- As1 Cu1 Mg1 P1 Y1 (space group P3m1, #156), 1 + 1 superlattice: vdW-DF2 V/N 21.3 Å3/atom
- Na2 Se2 Sr1 (space group P-3m1, #164): SOGGA V/N 27.0 Å3/atom
- Pb3 Se2 Sn3 Te4 (space group Pm, #6): BEEF-vdW V/N 34.2 Å3/atom
- Al1 Nb1 Ta1 W1 (space group P4mm, #99), 3 + 3 superlattice: PBEsol V/N 16.6 Å3/atom